PrMg intermetallic (Pm-3m)
functional: r²SCAN
mean net atomic charge of Pr from Bader analysis: 0.60 e
mean net atomic charge of Mg from Bader analysis: -0.60 e

Sc2InGa2 intermetallic (P4/mbm)
functional: r²SCAN
mean net atomic charge of Sc from Bader analysis: 1.48 e
mean net atomic charge of In from Bader analysis: -0.53 e
mean net atomic charge of Ga from Bader analysis: -1.21 e